| Crystal | Space group | Functional | Remark | Energy of mixing from Mg2Pt6B and Mg2Pd6B in the Fm-3m structure [meV/atom] |
|---|---|---|---|---|
| Pt$_{2}$Pd$_{4}$Mg$_{2}$B | I4/mmm | DFT-LDA | doubtful: it includes the strain energy of another functional's geometry | -12.68 |
| PtPd$_{5}$Mg$_{2}$B | I4mm | optB86b-vdW | doubtful: it includes the strain energy of another functional's geometry | -9.392 |